Q: What does PBEsol ΔSCF on r2SCAN+rVV10 geometries give for a surface Cu atom (bonded to 9 Cu, and to Ga of the adsorbate; level with the adsorbate-free surface's top heavy atom; one of 3 alike) beside reacted GaBr3 (split into BrGa (on Cu) and 2 × Br (on Cu)) on bare Cu(111) (coverage 1.14 per nm²) (remark: its lab check passed, but had no case like this; other products may be lower)?
A: The Cu 2p3/2 binding energy (referenced to the Fermi level, calibrated to one measured line) is 932.94 eV and the ΔE_B(Cu 2p3/2) relative to the substrate line is 0.13 eV.